| Compound | Symmetry | Case | Functional | Remark | Result |
|---|---|---|---|---|---|
| CH3 adsorbed on the Ru(0001) surface precovered with 5.9 × 10^14 C2H5/cm² | - | 1.02 nm² cell | rev-vdW-DF2 | this method missed its lab check on clean surfaces | adsorption energy (negative values indicate binding) -1.69 eV; adsorption energy relative to that on the clean surface (positive = destabilized) 0.79 eV |
| CoCp2 adsorbed on Co/Si-terminated CoSi(100) precovered with 3.8 I per nm² | - | 1.56 nm² cell | rev-vdW-DF2 | this method missed its lab check on clean surfaces; the search may have missed a lower arrangement of the layer | adsorption energy (negative values indicate binding) -2.23 eV; adsorption energy relative to that on the clean surface (positive = destabilized) -0.83 eV |
| adsorbate-free InP(110) | - | reaction H2 → H* + H* (dissociative adsorption), 1.47 nm² cell | r²SCAN+rVV10 | not checked against measurements | adsorption energy before reaction (negative if bound) -0.10 eV; reaction energy ΔE, separated reactants → product 0.16 eV; energy change from the separated reactants to the product, at the best site located -0.28 eV |
| transition state for the protolysis reaction TaCl5 + CH3C(O)OH → Ta(CH3C(O)O)Cl4 + HCl in the gas phase | - | singlet path | ωB97X-D3(BJ) | - | magnitude of ν_imag 126 cm⁻¹; Hirshfeld fragment charge (first reactant) 0.01 e |
| non-crystalline In-Ga oxide of metal composition In:Ga = 1:1 | - | In atom (bonded to 6 O; 3.99 Å from the defect) at an O vacancy (charge +2; the missing O was bonded to 3 In and 1 Ga; nearest metals In at 2.1 Å, Ga at 2.2 Å, In at 2.3 Å, In at 2.6 Å and Ga at 3.4 Å) | LAK on r²SCAN geometries | such values missed their lab check, which had only other elements; a learned potential made the glass | ¹¹⁵In NMR quadrupolar coupling parameter C_Q 280 MHz |
| the reaction HfCp2(NH)* + H* → HfCp(NH)* + CpH* on Hf/N-terminated HfN(100) | - | - | harmonic transition-state theory on RPBE//rev-vdW-DF2 | the saddle is only one stage's, and another may be higher; the barrier may be far too high, as the path may not begin at the reactant's lowest pose; DFT didn't follow the whole path | log10(k_rev/s⁻¹) at 300 °C, per site at unit coverages -0.2 |
| non-crystalline In-Ga oxide of metal composition In:Ga = 1:5 | - | metal with a share of the trapped electrons at interstitial H (charge -1; with two electrons trapped on metals) | LAK ΔSCF on r²SCAN geometries | not checked against measurements; a learned potential made the glass; some sites may ionize in a larger cell; most sites include a lasting rearrangement of the glass; most sites are probably less stable than at charge +1 | In 3d binding energy shift scatter (1σ, 23 sites where the selected atom is In) 0.20 eV |
| Si | Fd-3m, No. 227 | Si-site O at a full 60° dislocation, Burgers vector 1/2⟨110⟩, line along ⟨110⟩, glide plane (111), core structure: glide set, with a 5/7 ring and its core atoms paired along the line, one defect per 15.4 Å of line | HSE06 on r²SCAN geometries | the same calculation in r2SCAN missed its lab check | segregation energy to the dislocation with EF at VBM + 0.23 eV, sign chosen so that positive means attraction 3.12 eV; segregation energy to the dislocation with EF at VBM + 0.73 eV, sign chosen so that positive means attraction 3.12 eV |